| compound | space group | system | functional | result |
|---|---|---|---|---|
| InCdRbCl₆ | P312 | (112̄0)-oriented surface, d_slab = 13.3 Å | r2SCAN | surface energy 0.19 J m⁻² |
| TaNbAs2 | Pc | - | HSE06 | ΔHf -0.80 eV/atom |
| V2Ir3Zn | P4/mmm | - | optB88-vdW | calculated energy band gap 0.00 eV |
| GaIn₂PAs₂ | Pm | - | PBEsol | ΔHf -0.22 eV/atom |